First-principles data

Calculations on MoSTe (F-43m) with DFT (r2SCAN) yield a mass per unit volume of 6.219 g/cc, a mean nearest-neighbour distance of 2.525 Å, an a-axis lattice constant of 10.30 Å and an average distance from the Mo site to its 3 nearest neighbors of 2.358 Å.